DFT results

1. tetragonal Ca2Cl2CuO2 in I4/mmm, (1 0 0) slab, 5.7 Å film: GGA-PBE (remark: doubtful: it includes the strain energy of another functional's geometry) surface energy 0.86 J/m2
2. double perovskite Ba2NbO6Y, (1 1 0) slab, 12.0 Å film: GGA-PBE surface energy 1.15 J/m2
3. zinc-blende BiTl, (1 1 0) slab, 19.4 Å film: rVV10 (remark: doubtful: it includes the strain energy of another functional's geometry) surface energy 0.26 J/m2
4. wurtzite ZnSe in P63mc, (11-20) surface, 8.0 Å film: GGA-PBEsol surface energy 0.36 J/m2 [experiment: ZnSe (F-43m): surface energy = 0.6 J/m² ((110) face, fracture energy, fracture experiments)]
5. Ti2PtNiSi2 in P21/m, (010) surface, 3.7 Å film: GGA-PBEsol surface energy 2.43 J/m2
6. rhombohedral AlGa2In2P5 in R3m, (11-20) slab, 6.0 Å film: r²SCAN (remark: doubtful: it includes the strain energy of another functional's geometry) surface energy 0.85 J/m2
7. rhombohedral AlAsGaN in R3m, (11-20) slab, 7.1 Å film: r²SCAN+rVV10 (remark: doubtful: it includes the strain energy of another functional's geometry) surface energy 0.38 J/m2
8. trigonal In2NP in P3m1, (11-20) slab, 5.8 Å film: GGA-PBE surface energy 0.53 J/m2
9. NaLiAl2Se4 in C2221, (110) surface, 13.2 Å film: PBE+D3(BJ) (remark: doubtful: it includes the strain energy of another functional's geometry) surface energy 0.42 J/m2
10. RhCo4 in Immm, (010) surface, 7.0 Å film: MACE-MPA-0 (machine-learned potential) surface energy 2.41 J/m2
11. Sr2HfSnO6 in I4/m, (100) surface, 8.5 Å film: SevenNet-l3i5 (machine-learned potential) surface energy 1.13 J/m2
12. orthorhombic Ag2Sr in Imma, (1 1 0) slab, 10.3 Å film: AM05 (remark: doubtful: it includes the strain energy of another functional's geometry) surface energy 0.92 J/m2